compound  space group  system  method  remark  result  experiment
CuO  P42/mmc  (101) surface, 10.2 Å film  PW91  -  density of states within about 0.2 eV of the Fermi level 0.626 states/eV per atom  -
Sn2W2S4Te3Se  P3m1  -  PET-OMAD-S (machine-learned potential)  doubtful: it includes the strain energy of another functional's geometry  energy of formation -0.18 eV per atom  -
Na2CuW2O8  P-1  -  SevenNet-0 (machine-learned potential)  -  shear modulus (Hill average) 25.97 GPa; Young's modulus (Hill average) 67.47 GPa; highest zone-centre vibration of the computed cell 804.7 cm⁻¹; Poisson's ratio (Hill average) 0.299; longitudinal speed of sound in a polycrystal 3.882 km/s; transverse speed of sound in a polycrystal 2.079 km/s  -
Au3 Cu1 Sn4 (100) surface  C2/m  5.5 Å film  PET-OMAD-S (machine-learned potential)  -  surface energy 0.97 J/m²  -
H1 In1 O2 (100) surface  Pmn2$_1$  6.7 Å film  PBE  -  ionization potential 6.67 eV  -
Ge5C  P3m1  -  LDA  -  density of states within about 0.4 eV of the Fermi level 0.120 states/eV per atom  -
Cu1 Zn1 (10-10) surface  R-3m  6.0 Å film  WC  doubtful  density of states within about 0.2 eV of the Fermi level 0.331 states/eV per atom  -
Ge3N4  I-43d  neutral N vacancy, 28-atom cell, Ge-rich  PBEsol  -  defect formation energy 2.41 eV  -
fluorite-type platinum dialuminide  -  -  r2SCAN  -  density of states within about 0.2 eV of the Fermi level 0.378 states/eV per atom; mean Fermi velocity 10.37 10⁵ m/s  -
ordered W$_{0.5}$Mo$_{0.5}$ (010) surface  Cmmm  4.4 Å film  RPBE  -  work function 4.34 eV  -
dhcp aluminium (0001) surface  -  7.1 Å film  PBEsol  -  surface energy 0.93 J/m²  Al (fcc, Fm-3m): mean surface energy = 1.14 J/m²
ordered AlSe$_{0.75}$S$_{0.25}$  P3m1  Al-site Zn (ZnAl) (site 2 of 4), 1 in 16  PBE+D3(BJ)  doubtful: the moment doesn't fit the electron count, so bands are partly filled on this k-mesh  net spin moment of the cell 0.556 μB; largest spin moment on one atom 0.026 μB  -
ordered Ga$_{0.5}$Al$_{0.5}$As$_{0.5}$Sb$_{0.5}$ (11-20) surface  R3m  10.5 Å film  PBEsol+D3(BJ)  doubtful: it includes the strain energy of another functional's geometry  surface energy 0.85 J/m²  -
Cu2 Ni1 (010) surface  Immm  7.0 Å film  EAM (force field)  -  surface energy 2.46 J/m²  -
rocksalt strontium monoxide (001) surface  Fm-3m  13.0 Å film  HSE06  -  electron affinity 1.13 eV  SrO (Fm-3m): electron affinity = 1 eV
Hf1 Mo1 N2 (11-20) surface  P-6m2  7.4 Å film  PBE  -  surface energy 2.07 J/m²  -